First-principles data

At the GGA-PBEsol level, BiInSb2Se6 in Imm2 (remark: doubtful) shows a density of states within about 0.2 eV of the Fermi energy of 0.401 states/eV per atom.

At the LDA level, Ti4CuAl3 in P4/mmm shows a density of states within about 0.2 eV of the Fermi energy of 0.834 states/eV per atom.

At the HSE level, IrZn2Ge in P6_3/mmc shows a density of states within about 0.2 eV of the Fermi energy of 0.157 states/eV per atom.

According to r²SCAN+SOC, BaCaAuAg in F-43m has a density of states within about 0.2 eV of the Fermi energy of 0.637 states/eV per atom and an avg. Fermi velocity vF of 4.942 10⁵ m/s.

At the GGA-PBEsol level, TaFe4Pd in F-43m shows a density of states within about 0.2 eV of the Fermi energy of 1.028 states/eV per atom, an electron spin polarization in an energy window around EF of -24.81 %, a Hill shear modulus of 119.8 GPa, a modulus of elasticity (Hill average) of 306.1 GPa, an elastic stiffness c11 of 361.3 GPa and an elastic stiffness c12 of 164.3 GPa.

At the r²SCAN level, ScZrW4 in F-43m (-2.25% biaxial strain in the (111) plane, other dimensions held) shows a density of states within about 0.2 eV of the Fermi energy of 0.615 states/eV per atom, a ΔE vs. the undeformed cell of 29.09 meV/atom and a ⟨σ∥⟩ (tension positive) of -11.94 GPa.

According to TASK, CsCl-type RuSi in Pm-3m (-2.4% uniaxial strain along [111]) has a density of states within about 0.2 eV of the Fermi energy of 0.073 states/eV per atom.

According to SOGGA11, hexagonal Pd2Ge in P-62m (+3% biaxial strain in the (0001) plane) has a density of states within about 0.2 eV of the Fermi energy of 0.261 states/eV per atom, a ΔE vs. the undeformed cell of 9.696 meV/atom and a ⟨σ∥⟩ (tension positive) of 2.481 GPa.